Simulation summary

We ran DFT (r2SCAN) on monoclinic MoCu2O5 (space group C2/m, No. 12) and found that its ratio of bulk modulus to shear modulus is 3.04, its longitudinal elastic wave velocity (v_l) is 4.42 km/s, its transverse speed of sound is 2.11 km/s, its Debye-averaged speed of sound is 2.38 km/s, its θ_D is 299 K and its minimum lattice thermal conductivity κ_min is 0.86 W/(m K).

When triclinic NbI5 (space group P-1, No. 2) is calculated with r²SCAN+SOC, the spin splitting ΔE_VB is 0.00 meV, the spin-splitting parameter α of the valence band is 0.00 eV Å, the spin splitting of the conduction band is 0.00 meV and the spin-splitting coefficient α for conduction electrons is 0.00 eV Å.